Computed values

With PBEsol, we obtain for an antimony-for-arsenic substitution (Sb_{As}) in ZB AsIn (neutral charge state) a distance from Sb to In (the 4 nearest In) of 2.78 Å.